Computed values

| compound | case | functional | remark | ⁶⁷Zn quadrupole coupling constant (C_Q) [MHz] | EFG asymmetry parameter η |
|---|---|---|---|---|---|
| InGaZnO<sub>4</sub> (amorphous, quench rate = 3 K/ps) | Zn atom (bonded to 4 O; 2.81 Å from the defect) at interstitial H (charge -1; as a hydroxyl; nearest metals Ga at 2.4 Å, Zn at 2.5 Å, Ga at 2.5 Å, Zn at 2.7 Å and Zn at 2.8 Å) | DFT (r2SCAN) | such values missed their lab check; a learned potential made the glass; it may ionize in a larger cell; metals trap two of the electrons, and in HSE06 such forms are almost never as stable as charge +1; includes a lasting rearrangement of the glass | -20.3 | 0.62 |